First-principles data

[SCAN+rVV10] Bi4S4Br2ICl in Fmm2 (remark: doubtful: the cell and its end members may not have kept one structure): excess enthalpy over a mechanical mixture of Pmm2 Bi2S2BrI and Pmm2 Bi2S2BrCl = 5.779 meV atom⁻¹